* YIrCu (Imma): r2SCAN elastic constant C$_{11}$ 225 GPa, elastic constant C$_{12}$ 107 GPa, elastic constant C$_{13}$ 138 GPa, elastic constant C$_{22}$ 258 GPa, elastic constant C$_{23}$ 102 GPa, elastic constant C$_{33}$ 206 GPa
* Mn$_5$Fe (C2/m): r2SCAN elastic constant C$_{46}$ 0.1 GPa
* BaGa$_2$(P$_2$O$_7$)$_2$ (P$\bar{1}$): r2SCAN elastic constant C$_{44}$ 50.8 GPa, elastic constant C$_{55}$ 42.5 GPa, elastic constant C$_{66}$ 56.3 GPa, elastic constant C$_{14}$ -2.6 GPa, elastic constant C$_{15}$ 9.3 GPa, elastic constant C$_{16}$ -1.0 GPa
* Cs$_6$K$_7$ (P6$_3$/mmc): r2SCAN elastic constant C$_{11}$ 4.6 GPa, elastic constant C$_{12}$ 1.7 GPa, elastic constant C$_{13}$ 1.4 GPa, elastic constant C$_{33}$ 4.7 GPa, elastic constant C$_{44}$ 1.0 GPa
* BaSr$_4$Al$_5$Sn (P$\bar{6}$m2): r2SCAN elastic constant C$_{11}$ 66.0 GPa, elastic constant C$_{12}$ 21.8 GPa, elastic constant C$_{13}$ 23.5 GPa, elastic constant C$_{33}$ 61.7 GPa, elastic constant C$_{44}$ 20.0 GPa
* NiPtGe$_2$ (P2$_1$/m): r2SCAN elastic constant C$_{46}$ -8.5 GPa
* CuSe2O5 (C2/c): r2SCAN+rVV10 elastic constant C$_{11}$ 70.4 GPa, elastic constant C$_{12}$ 16.4 GPa, elastic constant C$_{13}$ 10.5 GPa, elastic constant C$_{22}$ 54.4 GPa, elastic constant C$_{23}$ 29.2 GPa, elastic constant C$_{33}$ 48.1 GPa
* Zr$_6$C$_2$O (Pnnm): r2SCAN elastic constant C$_{44}$ 63.0 GPa, elastic constant C$_{55}$ 54.6 GPa, elastic constant C$_{66}$ 61.7 GPa
* Y$_3$Mg$_2$Au$_3$Sn (Amm2): r2SCAN elastic constant C$_{11}$ 114 GPa, elastic constant C$_{12}$ 69.9 GPa, elastic constant C$_{13}$ 67.8 GPa, elastic constant C$_{22}$ 122 GPa, elastic constant C$_{23}$ 55.5 GPa, elastic constant C$_{33}$ 126 GPa
* K2S2O6 (P321): r2SCAN elastic constant C$_{11}$ 26.0 GPa, elastic constant C$_{12}$ 10.4 GPa, elastic constant C$_{13}$ 8.7 GPa, elastic constant C$_{33}$ 27.9 GPa, elastic constant C$_{44}$ 13.2 GPa, elastic constant C$_{14}$ -0.6 GPa
* rhenium ditelluride (ReTe$_2$) (P$\bar{1}$): r2SCAN+rVV10 elastic constant C$_{24}$ -0.7 GPa, elastic constant C$_{25}$ -0.6 GPa, elastic constant C$_{26}$ 3.4 GPa, elastic constant C$_{34}$ 1.3 GPa, elastic constant C$_{35}$ 0.5 GPa, elastic constant C$_{36}$ -0.2 GPa
* SmNiGa$_4$ (Cmcm): r2SCAN elastic constant C$_{44}$ 43.0 GPa, elastic constant C$_{55}$ 70.3 GPa, elastic constant C$_{66}$ 51.9 GPa
* C$_{12}$H$_{22}$ClNO$_4$ (P2$_1$): r2SCAN+rVV10 elastic constant C$_{46}$ -0.6 GPa
* C10H24N2O2 (P21): r2SCAN+rVV10 elastic constant C$_{44}$ 6.6 GPa, elastic constant C$_{55}$ 9.2 GPa, elastic constant C$_{66}$ 8.0 GPa, elastic constant C$_{15}$ -0.4 GPa, elastic constant C$_{25}$ 2.1 GPa, elastic constant C$_{35}$ -3.7 GPa
* La2As4O9 (P-1): r2SCAN elastic constant C$_{11}$ 108 GPa, elastic constant C$_{12}$ 28.3 GPa, elastic constant C$_{13}$ 8.4 GPa, elastic constant C$_{22}$ 107 GPa, elastic constant C$_{23}$ 13.2 GPa, elastic constant C$_{33}$ 37.7 GPa
* K3NaSi4 (P21/c): r2SCAN elastic constant C$_{44}$ 10.9 GPa, elastic constant C$_{55}$ 12.0 GPa, elastic constant C$_{66}$ 8.8 GPa, elastic constant C$_{15}$ 1.5 GPa, elastic constant C$_{25}$ -0.3 GPa, elastic constant C$_{35}$ -1.4 GPa
* Y3Ga4Al7 (C2/m): r2SCAN elastic constant C$_{46}$ -1.0 GPa
* Sc$_6$InGa$_5$ (Immm): r2SCAN elastic constant C$_{11}$ 152 GPa, elastic constant C$_{12}$ 76.1 GPa, elastic constant C$_{13}$ 15.0 GPa, elastic constant C$_{22}$ 91.2 GPa, elastic constant C$_{23}$ 74.7 GPa, elastic constant C$_{33}$ 154 GPa
* Mg7Pd2Zn2 (C2/m): r2SCAN elastic constant C$_{44}$ 42.8 GPa, elastic constant C$_{55}$ 28.7 GPa, elastic constant C$_{66}$ 44.2 GPa, elastic constant C$_{15}$ -5.7 GPa, elastic constant C$_{25}$ 14.3 GPa, elastic constant C$_{35}$ -3.5 GPa
* Sc2Mg2Cu2AuZn (P-4m2): r2SCAN elastic constant C$_{11}$ 156 GPa, elastic constant C$_{12}$ 34.6 GPa, elastic constant C$_{13}$ 72.4 GPa, elastic constant C$_{33}$ 119 GPa, elastic constant C$_{44}$ 61.7 GPa, elastic constant C$_{66}$ 23.6 GPa
* Ag$_2$Mn(BO$_3$)$_2$ (R$\bar{3}$): r2SCAN+U elastic constant C$_{11}$ 257 GPa, elastic constant C$_{12}$ 73.2 GPa, elastic constant C$_{13}$ 95.0 GPa, elastic constant C$_{33}$ 152 GPa, elastic constant C$_{44}$ 16.7 GPa, elastic constant C$_{14}$ -14.1 GPa
* Ni2CoTe4 (Imma): r2SCAN elastic constant C$_{44}$ 34.4 GPa, elastic constant C$_{55}$ 37.0 GPa, elastic constant C$_{66}$ 42.7 GPa
* RhPt2Ge4 (C2/m): r2SCAN elastic constant C$_{44}$ 66.1 GPa, elastic constant C$_{55}$ 87.7 GPa, elastic constant C$_{66}$ 85.1 GPa, elastic constant C$_{15}$ -27.0 GPa, elastic constant C$_{25}$ 3.7 GPa, elastic constant C$_{35}$ -0.3 GPa
* C$_{26}$H$_{20}$N$_2$O$_8$ (P$\bar{1}$): r2SCAN+rVV10 elastic constant C$_{45}$ 1.7 GPa, elastic constant C$_{46}$ 4.9 GPa, elastic constant C$_{56}$ -3.7 GPa
* Sr$_2$Pt$_4$AlGe$_3$ (P$\bar{4}$m2): r2SCAN elastic constant C$_{11}$ 157 GPa, elastic constant C$_{12}$ 65.1 GPa, elastic constant C$_{13}$ 98.0 GPa, elastic constant C$_{33}$ 159 GPa, elastic constant C$_{44}$ 47.5 GPa, elastic constant C$_{66}$ 7.7 GPa
* Fe$_3$Ir (Fm$\bar{3}$m): r2SCAN elastic constant C$_{11}$ 313 GPa, elastic constant C$_{12}$ 177 GPa, elastic constant C$_{44}$ 117 GPa
* TaNbMo (Fmm2): r2SCAN elastic constant C$_{44}$ 82.6 GPa, elastic constant C$_{55}$ 81.9 GPa, elastic constant C$_{66}$ 28.1 GPa
* C$_7$H$_{14}$NNaO$_9$P$_2$ (P$\bar{1}$): r2SCAN+rVV10 elastic constant C$_{44}$ 11.3 GPa, elastic constant C$_{55}$ 9.8 GPa, elastic constant C$_{66}$ 15.4 GPa, elastic constant C$_{14}$ 3.4 GPa, elastic constant C$_{15}$ 0.9 GPa, elastic constant C$_{16}$ 0.0 GPa
* Ag$_3$(SO$_4$)F (P$\bar{4}$3m): r2SCAN elastic constant C$_{11}$ 81.0 GPa, elastic constant C$_{12}$ 70.4 GPa, elastic constant C$_{44}$ 9.1 GPa
* RhPdSn$_4$ (P4/mmm): r2SCAN elastic constant C$_{11}$ 144 GPa, elastic constant C$_{12}$ 79.3 GPa, elastic constant C$_{13}$ 78.0 GPa, elastic constant C$_{33}$ 139 GPa, elastic constant C$_{44}$ 33.8 GPa, elastic constant C$_{66}$ 31.1 GPa
* Sr$_3$Zn$_3$Al$_2$ (Cmcm): r2SCAN elastic constant C$_{11}$ 76.8 GPa, elastic constant C$_{12}$ 29.3 GPa, elastic constant C$_{13}$ 19.2 GPa, elastic constant C$_{22}$ 56.7 GPa, elastic constant C$_{23}$ 15.5 GPa, elastic constant C$_{33}$ 69.0 GPa
* Y3Cu2Zn7 (R-3m): r2SCAN elastic constant C$_{11}$ 135 GPa, elastic constant C$_{12}$ 64.2 GPa, elastic constant C$_{13}$ 58.7 GPa, elastic constant C$_{33}$ 147 GPa, elastic constant C$_{44}$ 46.9 GPa, elastic constant C$_{14}$ -0.5 GPa